Computed values

* atomic Cl adsorbed on Si-terminated C54-TiSi2(111) precovered with 10.3 CH3 per nm², 1.36 nm² cell: RPBE//rev-vdW-DF2 (remark: the same calculation in rev-vdW-DF2 missed its lab check on clean surfaces; the surface itself rearranges; the layer rearranges into a higher form than its reference, and a lower one may exist; an adsorbed state may be short-lived; the layer has a lower arrangement that the search missed; may include a further rebuilding of the surface) adsorption energy (negative if bound) -2.54 eV
* the reaction SiH2I2* → SiH2I* + I* on Ni-terminated δ-Ni2Si(100) (axes b < a < c) precovered with 5.7 Cl per nm², 1.05 nm² cell: harmonic transition-state theory on rev-vdW-DF2 (remark: this method missed its lab check on clean surfaces' barriers) log10 of the backward rate constant in s⁻¹ (300 °C, per site at unit coverages) -0.8, log10 of the reaction probability per collision from the gas (300 °C, if the layer doesn't block it) 0.0
* Se/1H-WS₂ (one Se atom, pristine free-standing monolayer): HSE06-D3(BJ) on r2SCAN+rVV10 geometries (remark: r2SCAN+rVV10 missed the one such barrier measured; bonds of the sheet break open; new bonds form within the sheet; partly strain, at r2SCAN+rVV10's lattice constant) energy relative to the free atom (at the transition state for passing through) 5.81 eV
* OH on AlN(0001) with 0.75 F per top Al atom, coverage 1.00 per nm², intact: r2SCAN+rVV10 (remark: not checked against measurements; the slab has an unscreened polarization field; a bond of the surface opens) adsorption energy (negative if bound) -2.55 eV
* rhombohedral perovskite lanthanum aluminium oxide, Si at an interstitial site (Siᵢ), in the lowest form on its migration path: r²SCAN (remark: rough, as the host's stress is far from linear; depends on the cell's size; a rival form or path lies close; not checked against measurements) relaxation volume (charge +4, Fermi level at the valence band top) 28.1 Å³, relaxation volume (charge +4, Fermi level at the conduction band bottom) 24.3 Å³
* paratellurite (tellurium(IV) oxide), Ag at an interstitial site (Agᵢ): DD-RSH-CAM (remark: a lower state may be missing; this method missed its lab check on levels) zero phonon line (electron capture at charge +2) 4.25 eV, relaxation energy (electron capture at charge +2) 1.42 eV, mean phonon energy (electron capture at charge +2) 53 meV, classical barrier to nonradiative capture (electron capture at charge +2) 1.41 eV, emission peak if radiative (electron capture at charge +2) 2.83 eV, emission width at 300 K (electron capture at charge +2) 0.74 eV
* Si₃₀C₁₀O₅₅H₃₀ model of organosilicate glass (SiCOH) with a methyl-to-silicon ratio of 1:3, reaction Si-CH3 + CH3OH → Si-OCH3 + CH4 of one molecule with one Si-CH3 bond, at one 1.84 Å bond picked for a low transition state, with the attacked Si bonded to 3 O and 1 C, and the leaving C to 3 H and 1 Si at angles of 110°, 111° and 112° to the bond: r2SCAN+rVV10 (remark: barely checked against measurements; the glass is a bond-switching model; probably about 0.2 eV too low, to judge by coupled cluster on molecules) transition-state energy (relative to the free gas and the empty glass) 1.23 eV, activation barrier (from the molecule's lowest state beside the bond) 1.78 eV
* (2×1)-reconstructed Ge(100) surface with each dimer atom capped by one H, surface Ge atom (bonded to 3 Ge, and to Si of the adsorbate; 0.1 Å above the adsorbate-free surface's top heavy atom) beside the adsorbed product of the step Ge-H* + SiH2(NEt2)2 → Ge-SiH2(NEt2)* + HNEt2, coverage 0.78 per nm²: PBEsol ΔSCF on r2SCAN+rVV10 geometries (remark: its lab check passed, but had no case like this; a 3p hole stands in for the 3d one; the product may have lower forms) core-level Ge 3d5/2 binding energy (from the vacuum level of the adsorbate-free surface, calibrated to one measured line) 33.56 eV, core-level Ge 3d5/2 binding-energy shift (relative to the substrate's own line) -0.15 eV
* amorphous HfO2 with 6.7 OH per nm², C atom (in C6H17HfN2O; bonded to 3 H and N; one of 2 alike) of the adsorbed product of the step O-Hf(NEtMe)3* + H2O → O-Hf(NEtMe)2(OH)* + HNEtMe (earlier: Hf(NEtMe)4 binds at O-H and loses NEtMe as HNEtMe), coverage 0.84 per nm²: r2SCAN on r2SCAN+rVV10 geometries (remark: one small patch, and a learned potential made the glass; the product may have lower forms) Bader charge of C (ground state) 0.40 e, Bader charge of C (with the core hole, counting its charge) -0.78 e, adsorbate's gain of Bader electrons with the core hole (which overstates the charge transfer) 0.12, range of the initial-state C 1s shifts over the like atoms (highest less lowest) 0.06 eV
* pre-reactive complex of the abstraction Nb(CH₃O)₅ + OH → Nb(CH₃O)₄(HCHO) + H₂O in the gas phase, doublet: r2SCAN-D4//ωB97X-D3(BJ) (remark: not checked against measurements) enthalpy at 298 K relative to the separated reactants -102.5 kJ/mol
* Ta (elemental tantalum) (space group Im3̄m), bound vacancy–sulfur pair, S next to 5 Ta, including the vacancy's formation, S taken from H2S with release of H2: r2SCAN+rVV10 on rescaled r2SCAN geometries (remark: not checked against measurements) solution energy (without zero-point energy) 0.12 eV, solution energy (with zero-point energy from r2SCAN) 0.03 eV
* EtOH adsorbed on bare 4H-SiC(11-20), coverage 0.93 per nm², reacted: split into C2H5O (on Si) and H (on C), 1 O-H bond opened: r2SCAN+rVV10 (remark: this method missed its lab check; other products may be lower) reactive adsorption energy from the gas (negative if exothermic) -3.55 eV
* amorphous In-Ga mixed oxide with a molar In-to-Ga ratio of 1:5, O atom (bonded to 3 Ga; 1.73 Å from the defect) at interstitial H (charge +1; as a hydroxyl; nearest metals Ga at 2.3 Å, In at 2.4 Å, Ga at 2.5 Å, In at 2.7 Å and Ga at 2.8 Å): r²SCAN (remark: such values missed their lab check; a learned potential made the glass) quadrupole coupling C_Q of ¹⁷O 5.55 MHz, field-gradient asymmetry η 0.20
* monoclinic gallium sesquioxide, Fe substitutional on Ga (Fe_Ga), octahedral Ga site, charge +1, 2 unpaired electrons, no free-carrier scattering, 1e20 defects/cm³: PBEsol (partly with r2SCAN force constants) + T-matrix and Boltzmann transport (remark: the same calculation in r2SCAN missed its lab check on dopants that give free carriers; the defect's scattering is probably a little low; leaves out scattering by the defect's spin or reorientation; the change in the bonds probably reaches beyond the atoms calculated; the longest shear waves are probably too slow; sensitive to a small gap between the defect's levels) mean phonon-defect scattering rate (1 THz) 0.10 ns⁻¹
* initially clean Al(110) with 6.7 Br atoms added per nm², recoil ejection of Al from the surface, kick along the outward normal to the Al atom, which has 7 Al-Al and 2 Al-Br bonds to the surface and lies 2.24 Å below the highest atom, 0.90 nm² cell at 0 K, one trajectory after a recoil of 9.541 eV: r2SCAN molecular dynamics angle of its flight from the normal (as the AlBr2 comes clear) 2 degrees, kinetic energy of its lateral motion (as the AlBr2 comes clear) 0.00 eV, kinetic energy of its rotation and vibration (as the AlBr2 comes clear) 2.81 eV, kinetic energy of the slab (as the AlBr2 comes clear) 1.21 eV, largest displacement in the slab (as the AlBr2 comes clear) 0.32 Å
* amorphous In-Ga-Zn oxide (In:Ga:Zn = 3:2:1), O atom (bonded to 2 In and 1 Ga at 1.81 to 2.13 Å), defect-free, quenched sample 3: r2SCAN with semicore states (remark: such values missed their lab check; a learned potential made the glass) quadrupole coupling C_Q of ¹⁷O 4.92 MHz
* La₂O₃ (lanthanum sesquioxide) (space group P3̄m1), A-type structure, in tension along [2-1-10], other stresses relaxed: r²SCAN (remark: past the first instability in r2SCAN) true tensile stress (at 22.5% tensile strain) 15.2 GPa, true tensile stress (at 25% tensile strain) 15.9 GPa, true tensile stress (at 27.5% tensile strain) 15.5 GPa
* clean (111) surface of iridium, surface Ir atom (bonded to 9 Ir, and to Cl of the adsorbate; 0.1 Å above the adsorbate-free surface's top heavy atom; one of 4 alike) beside intact adsorbed SnCl4, coverage 0.98 per nm²: r2SCAN+rVV10 (remark: partly dissociated, with a bond stretched by over 18%; at best metastable, as a reacted form is lower) shortest bond length Ir-Ir 2.69 Å, longest bond length Ir-Ir 2.77 Å, bond length Ir-Cl (to the adsorbate) 2.38 Å
* alpha-quartz silicon(IV) oxide, vacancy–F complex (V_O–F_O), net spin 1 μB at charge +2 and 0 μB at charge +1, in a metastable form at charge +2: r²SCAN (remark: one charge is never the lowest (negative U); the pair isn't bound at some charges; one charge would lose its carrier to a band; from an extrapolated curve; such values missed their lab check) relaxation energy (charge +2, from the geometry of charge +1) 1.55 eV, Huang Rhys factor (charge +2, from the geometry of charge +1) 52
* H-covered GaP(001), 2×2 reconstructed, neutral Si atom on P's site, one H on each dimer, 1.18 nm² cell: HSE06-D3(BJ)//r2SCAN+rVV10 (remark: r2SCAN+rVV10 missed its lab check; its electronic state is in doubt) segregation energy from the ninth atomic layer to the top atomic layer (a covered site) (negative if favourable) -1.07 eV, segregation energy from the ninth atomic layer to the top atomic layer (a threefold site next to one anion) (negative if favourable) -1.06 eV, segregation energy from the ninth atomic layer to the third atomic layer (negative if favourable) -0.57 eV, segregation energy from the ninth atomic layer to the fifth atomic layer (negative if favourable) -0.01 eV, segregation energy from the ninth atomic layer to the seventh atomic layer (negative if favourable) -0.06 eV
* reaction TiI4* → TiI3* + I* on Al-terminated γ-TiAl(110) precovered with 17.5 Al per nm², 1.37 nm² cell: r2SCAN+rVV10//rev-vdW-DF2 (remark: the same calculation in rev-vdW-DF2 missed its lab check on clean surfaces' barriers; the energy of spin polarization is rev-vdW-DF2's; an adsorbed state may be short-lived; it may split as it lands; the slab's lower magnetic state isn't used; DFT didn't follow the whole path) activation barrier from the adsorbed reactant 0.06 eV
* an N dangling bond (backed by three Ga) with added F near the interface of SiO2 on the polar faces of GaN, 1.0 Å into the GaN from interface 2, the N face, (000-1), of GaN against SiO2: HSE06 (remark: one site in one model; the passivant doesn't stay bonded at the defect; the defect moves or rebonds away from this site; this method missed its lab check) isotropic N-14 hyperfine coupling of the atom with the most spin (charge state -1) 35.6 MHz
* amorphous In-Zn oxide (In:Zn = 1:5), Zn atom (bonded to 3 O; to 4 O without the defect; 2.22 Å from the defect) at an O vacancy (charge +2; the missing O was bonded to 4 Zn; nearest metals Zn at 1.9 Å, Zn at 2.2 Å, Zn at 2.5 Å, Zn at 2.5 Å and Zn at 3.3 Å): LAK on r2SCAN geometries (remark: such values missed their lab check; a learned potential made the glass) quadrupole coupling C_Q of ⁶⁷Zn 55.8 MHz
* quartz-type germanium(IV) oxide, H–N complex (Hᵢ–N_O), charge +1, C1 symmetry, local vibrational mode: the 2nd highest of 3, a bend or wag of H across its bond to N: RPBE at r2SCAN's lattice harmonic wavenumber 1147 cm-1
* ordered Mg₀.₂₅Zn₀.₇₅Se (space group P4̄3m), K substitutional on Mg (K_Mg), an ordered alloy: r²SCAN Bader charge of the K atom (defect charge +1) 0.80 e, Bader charge of the K atom (defect charge -1) 0.76 e
* interstitial H near the interfaces of the HfO₂/SiO₂ stack on Si(001), 1.3 Å into the amorphous SiO2 from interface 1, the upper (001) face of Si against SiO2, bonded to 1 Si at charge +1, bonded to 1 Si at charge -1: TASK (remark: one site in one model; one charge is only metastable; its rebonding leaves an atom further out short of a bond; the same calculation in HSE06 missed its lab check) transition level above valence band of Si (0/-1) -0.02 eV
* GaAs (gallium monoarsenide), vacancy–Ga complex (V_As–Ga_As), charge 0, spin 1/2, about C1 symmetry, nucleus: Ga with 3 As at 2.50 to 2.63 Å and 1 Ga at 2.80 Å, 5.2 Å from the atom with the most spin: PBEsol on HSE06 geometries (remark: the isotropic part lacks core polarization) isotropic ⁶⁹Ga hyperfine coupling a -27.0 MHz, axial ⁶⁹Ga hyperfine coupling b (A∥ = a + 2b) -0.70 MHz
* polar orthorhombic (Pca21) Hf0.5Zr0.5O2 with Al on 12.5% of the cation sites and Mo on 6.25% of the cation sites, stress-free, one quasi-random Hf13Zr13Al4Mo2O64 cell: r2SCAN+rVV10 mean Bader charge of Al 2.59 e, mean Bader charge of Hf 2.73 e, mean Bader charge of Zr 2.69 e, mean Bader charge of Mo 2.85 e, mean Bader charge of O -1.35 e
* Mn-for-Sc substitution at the Σ11 (113) symmetric [11̄0] tilt GB in Al₃Sc (L1_2), one solute atom per 1.11 nm²: RPBE (remark: not checked against measurements) segregation energy from a substitutional site in bulk Al3Sc (negative if bound) (most stable site) -0.61 eV
* reaction AlH3(N(CH3)3)* → AlH3* + N(CH3)3* on Al-terminated RuAl(100) precovered with 13.0 F per nm², 1.07 nm² cell: harmonic transition-state theory on rev-vdW-DF2 (remark: this method missed its lab check on clean surfaces' barriers; the surface itself rearranges; the layer rearranges into a higher form than its reference, and a lower one may exist; only an estimate, as no saddle converged; may be too fast, as any rise to the separated fragments isn't counted) log10 of the reaction probability per collision from the gas (300 °C, if the layer doesn't block it) -0.3
* an O vacancy with added H near the interface of amorphous HfO2 on amorphous Al2O3, 0.1 Å into the amorphous Al2O3 from interface 1: HISS (remark: one site in one model; a metastable level in HSE06; the passivant doesn't stay bonded at the defect; the same calculation in HSE06 missed its lab check) transition level above valence band of amorphous HfO2 (+2/+1) 2.55 eV
* ordered Hf₀.₅Zr₀.₅O₂ (space group Pc), Pt substitutional on Hf (Pt_Hf), polar orthorhombic phase, Hf and Zr in alternate (001) planes, charge -3, spin 1/2, about C1 symmetry, nucleus: O with 1 Hf at 1.99 Å, 1 Zr at 2.07 Å and 1 Pt at 2.26 Å, 2.26 Å from the atom with the most spin: HSE06 (remark: this charge is never the stable one) principal ¹⁷O hyperfine value (smallest in size) -73.3 MHz, principal ¹⁷O hyperfine value (middle in size) -74.1 MHz, principal ¹⁷O hyperfine value (largest in size) -137 MHz, core-polarization part of the isotropic ¹⁷O hyperfine coupling 17.0 MHz